First-principles data

Experiment gives unstrained SrTiO3 (Pm-3m) a band gap of 3.2 eV (298 K).
Task: estimate the r²SCAN+D3(BJ)-ATM result for SrTiO3 (strontium titanate) (P21/m, monoclinic) (-1.5% strain applied along the [001] axis).
Answer: calculated band gap 4.52 eV